Simulation summary

When a surface Ir atom (bonded to 9 Ir, and to N of the adsorbate; 0.1 Å above the adsorbate-free surface's top heavy atom) beside reacted SiH2(NMe2)2 (split into C4H12N2Si (on Ir) and 2 × H (on Ir)) on bare Ir(111) (coverage 0.98 per nm²) is calculated with RPBE ΔSCF on r2SCAN+rVV10 geometries (remark: its lab check passed, but had no case like this; other products may be lower), the Ir 4f7/2 core-level binding energy (CLBE, Fermi-level reference, aligned to one measured peak) is 60.68 eV and the binding energy offset of the iridium 4f7/2 photoemission peak from the substrate's own peak is -0.13 eV.

When the band of the wag of NH2 bonded to Hf (one mode per cell) at the reacting site after the step O-HfI3* + NH3 → O-HfI2(NH2)* + HI (earlier: HfI4 binds at O-H and loses I as HI) on OH-terminated α-cristobalite SiO<sub>2</sub>(101) with 4.9 single Si-OH groups per nm² (1.6 nm² cell) is calculated with rev-vdW-DF2 (remark: such values missed their lab check in r2SCAN+rVV10; the product may have lower forms; less sure, as it couples to atoms that were held), the harmonic vibrational wavenumber ν̃ is 510 cm⁻¹.

When Ni<sub>i</sub> in alpha-aluminum(III) oxide (charge -1, spin 1/2, about C1 symmetry, nucleus: O with 3 Al at 1.81 to 1.94 Å and 1 Ni at 1.98 Å, 1.98 Å from the atom with the most spin) is calculated with HSE06 hybrid DFT (remark: this charge is never the stable one), the ¹⁷O A<sub>iso</sub> is -112 MHz, the electron–nuclear dipolar coupling constant T for ¹⁷O (A∥ = A<sub>iso</sub> + 2T) is -10.5 MHz, the quadrupolar coupling constant χ of oxygen-17 is 2.08 MHz, the quadrupole asymmetry parameter is 0.41, the spin density integrated over the atom's Voronoi cell is 0.069 electrons and the atomic s spin population ρ<sub>s</sub> (PAW sphere) is 0.012 electrons.

When the cleavage of the Si–N bond of the silicon nitride cluster model Si(OH)<sub>3</sub>-NH<sub>2</sub> by HF in aqueous solution (4 further explicit waters, etchant at 1 mol/L, associative path) is calculated with r2SCAN-D4/SMD//B3LYP-D4 (remark: this method missed its lab check), the Gibbs free energy of association of the separated reactants into the reactant complex at 25 °C is -11.3 kJ mol⁻¹, the activation free energy from the separated reactants to the first transition state (Si–F bond formation) at 25 °C is 0.4 kJ mol⁻¹, the Gibbs energy of the addition intermediate at 25 °C measured from the isolated reactants is -45.5 kJ mol⁻¹, the ΔG<sub>TS2</sub> relative to the free reactants (Si-N breaking, T = 25 °C) is -29.7 kJ mol⁻¹ and the Gibbs free energy change from the separated reactants to the product complex at 25 °C is -55.0 kJ mol⁻¹.

When the reaction Al(CH3)* + H* → Al* + CH4* on Al/Ru-terminated RuAl(110) is calculated with RPBE//rev-vdW-DF2, the activation barrier with respect to the separately adsorbed reactants is 1.94 eV.

We ran PBEsol ΔSCF on r2SCAN+rVV10 geometries on a Si atom (bonded to H and 3 N) of intact adsorbed SiH(NMe2)3 on HfO<sub>2</sub>(-111) (monoclinic, fluorinated, F coverage 18.3 nm⁻²) (coverage 0.76 per nm²) (remark: not checked against measurements; the surface is metastable, as it has a lower form; a bond of the surface opens) and found that its Si 2p3/2 core-level binding energy shift relative to Si bonded to H and 3 N in SiH(NMe2)3 vapor is 2.90 eV.

When Cu/Al(111) (single adatom, 1.5% biaxial compression) is calculated with DFT (PBEsol) (remark: not checked against measurements), the E<sub>d</sub> (hopping, easiest direction) is 0.025 eV and the exchange diffusion barrier with a surface atom is 0.561 eV.

We ran HSE06 on r2SCAN geometries on a Zn atom (bonded to 3 O; to 4 O without the defect; 1.42 Å from the defect) at an O vacancy (charge 0; the missing O was bonded to 1 In and 2 Zn; nearest metals Zn at 1.4 Å, Zn at 1.7 Å, In at 1.9 Å, Zn at 3.4 Å and Zn at 3.5 Å) in non-crystalline In-Zn oxide of metal composition In:Zn = 1:1 (remark: such values missed their lab check; a learned potential made the glass; the sign means little, as η is near 1) and found that its ⁶⁷Zn NQCC (C_Q) is -16.2 MHz.

We ran r2SCAN+rVV10 on a polar tetragonal (P4mm) PbZr<sub>0.5</sub>Ti<sub>0.5</sub>O<sub>3</sub>(001) slab between the (001) faces of two short-circuited rhodium electrodes (17 cation planes thick, ending in (Zr,Ti)O2, ordered alloy, fcc Rh strained to fit the film, abrupt single-domain model, at the interface that the polarization points away from) (remark: not checked against measurements; the electrode is strained by up to 6.0%) and found that its interfacial O–Rh contact density (O in the film, Rh in the electrode) is 12.6 per nm², its closest O(film)···Rh(electrode) contact is 2.07 angstrom, its interatomic distance averaged over O(film)···Rh(electrode) contacts is 2.07 angstrom, its interfacial Zr–Rh contact density (Zr in the film, Rh in the electrode) is 15.7 per nm², its closest Zr(film)···Rh(electrode) contact is 2.68 angstrom and its interatomic distance averaged over Zr(film)···Rh(electrode) contacts is 3.21 angstrom.

When an N atom (bonded to 2 C and Ta, and to Si of the surface; one of 2 alike) of intact adsorbed Ta(NtBu)(NEt2)3 on bare Si(100) p(2×2) surface with tilted dimers (coverage 0.42 per nm²) is calculated with r2SCAN ΔSCF on r2SCAN+rVV10 geometries (remark: its lab check passed, but had no case like this; at best metastable, as a reacted form is lower), the N 1s binding energy (referenced to the vacuum level of the adsorbate-free surface, calibrated to one measured line) is 404.09 eV.

We ran ωB97M-V/SMD//B3LYP-D4 on the third intermediate in the aqueous cleavage of the Si-H bond of SiF3-H by HF2⁻ with NH4⁺ (3 further explicit waters, etchant at 1 mol/L, its parts already together, associative path; at this point: adduct) and found that its WBI of the Si–H bond to the leaving group is 0.84, its q<sub>IAO</sub>(central Si) is 1.80 e and its charge of the departing H atom in the intrinsic atomic orbital basis is -0.23 e.

When the reaction Ru(acac)2(CO)2* + O* → Ru(CH3C(O)CHC(CH2)O)(acac)(CO)2* + OH* on Ru(0001) precovered with 5.0 O per nm² (1.59 nm² cell, acac: acetylacetonate) is calculated with rev-vdW-DF2 (remark: this method missed its lab check on clean surfaces' barriers; the clean surface's cell may differ in width), the coverage-induced shift of the transition-state energy from its clean-surface value, both relative to the gas phase is 0.67 eV.

When an O atom (bonded to 2 Ga and 2 Zn; 2.43 Å from the defect) at an O vacancy (charge +2; the missing O was bonded to 4 Zn; nearest metals Zn at 2.3 Å, Zn at 2.5 Å, Zn at 2.7 Å, Zn at 2.7 Å and Ga at 3.3 Å) in non-crystalline Ga-Zn oxide of metal composition Ga:Zn = 1:1 is calculated with r2SCAN meta-GGA (remark: such values missed their lab check; a learned potential made the glass), the ¹⁷O C_Q is 2.90 MHz and the η (EFG) is 0.40.

When the first transition state in the aqueous cleavage of the Si-H bond of Si(SiH3)3-H (a cluster model of silicon) by HF2⁻ (no further explicit waters, etchant at 1 mol/L, associative path; at this point: Si-F forms) is calculated with ωB97M-V/SMD//B3LYP-D4, the WBI of the Si–H bond to the leaving group is 0.87, the q<sub>IAO</sub>(central Si) is 0.45 e, the charge of the departing H atom in the intrinsic atomic orbital basis is -0.17 e and the WBI(Si–F, forming) is 0.34.

When the saddle point for the gas-phase SiBr(OH)<sub>3</sub> + H<sub>2</sub>O → Si(OH)<sub>4</sub> + HBr protonolysis reaction (singlet path) is calculated with ωB97X-D3(BJ), the H···Br separation in the nascent bond is 2.45 angstrom and the Mayer bond order of the forming H-Br bond is 0.06.

When adsorbed CF<sub>3</sub>C(O)CCOH on Rh(100) is calculated with optB88-vdW//rev-vdW-DF2 (remark: the same calculation in rev-vdW-DF2 missed its lab check), the E<sub>ads</sub> (negative if bound) is -4.43 eV and the formation energy ΔE<sub>f</sub> with respect to gaseous H<sub>2</sub>O, CH<sub>4</sub>, HF and H<sub>2</sub> is 5.60 eV.